DFT results

Task: estimate the r2SCAN+rVV10 result for the gold ruthenium telluride Au2RuTe3 (P-31m, #162).
Answer: mass density 10.65 g cm⁻³, formation energy ΔEcp relative to the most competing phases 270 meV per atom, cohesion energy 3.60 eV/atom and electronic density of states at the Fermi level N(EF) 0.60 per eV per atom

Q: What does DFT (r2SCAN) give for Na3FeSc2Ir2O9 (P-6m2, #187)?
A: The net magnetization μ₀M with unconstrained spin directions is 0.00 T and the m_net per magnetic atom (spins free to rotate) is 0.00 Bohr magnetons.

Task: estimate the r2SCAN+U result for SrCo2GeO6 (Cmcm, #63).
Answer: E_form -1.93 eV/atom

Task: estimate the DFT (r2SCAN) result for the scandium magnesium silicide Sc5MgSi (P2/m, #10).
Answer: E_form -0.28 eV/atom

Task: estimate the r2SCAN+U result for CuMnSbO4F2 (Pna21).
Answer: magnetic moment 0.00 μB per atom

Task: estimate the DFT (r2SCAN) result for the silver ruthenium tantalum oxide AgRuTaO5 (P2_1/c, #14).
Answer: maximum local magnetic moment 1.19 Bohr magnetons and E(lowest non-FM order) − E(FM) -110 meV per magnetic atom

Task: estimate the r2SCAN+U result for the cadmium manganese oxide CdMnO3 (Pnma, #62).
Answer: mass density 6.94 g cm⁻³ and formation energy ΔEcp relative to the most competing phases 83 meV per atom

Task: estimate the hybrid DFT (HSE06) result for Cs2SiAs2 (Ibam).
Answer: computed band gap 1.78 eV

Task: estimate the DFT (PBEsol) result for intermetallic Ni9Sn (P4/mmm, #123) (remark: the magnetic order is undecided).
Answer: maximum local magnetic moment 0.72 Bohr magnetons, magnetization 0.39 T, unsigned degree of spin polarisation at EF 77 % and E(lowest non-FM order) − E(FM) 0.0 meV per magnetic atom

Task: estimate the DFT (r2SCAN) result for intermetallic MnCu2 (I4/mmm, #139).
Answer: cell volume per atom 12.5 A^3/atom

Task: estimate the DFT (r2SCAN) result for the iron titanium nitride FeTiN (P4/nmm, #129).
Answer: cell volume per atom 10.5 A^3/atom

Q: What does PET-OMat, harmonic, on a structure that the potential relaxed and DFT didn't give for intermetallic La2Fe3Sn5 (Pmmm, #47)?
A: The lowest zone-center optical phonon frequency (MLIP, imaginary shown as negative) is 30 cm^-1, the maximum phonon frequency at Γ from a machine-learned interatomic potential (no NAC) is 256 cm^-1, the lowest cell-doubling zone-boundary phonon frequency (MLIP, imaginary modes shown as negative) is -54 cm^-1, the most negative phonon frequency (MLIP, 0 if no imaginary modes) is -54 cm^-1 and the upper limit of the phonon spectrum predicted by an ML potential is 275 cm^-1.